Computed values

compound, symmetry, method, remark, result
RbNbCl6, #15, HSE06, -, calculated least direct gap 3.31 eV
SrIn2, #194, optB86b-vdW, -, net magnetic moment 0.00 μB per atom
Fe8Rh, #139, r²SCAN, -, largest atomic moment 2.95 μB; magnetisation 2.42 T; size of the spin polarisation at Fermi level 67 %; lead of parallel spins over the best other order 265 meV per magnetic atom
Dy2InGe2, #127, r²SCAN, 4f levels left out, calculated band gap 0.00 eV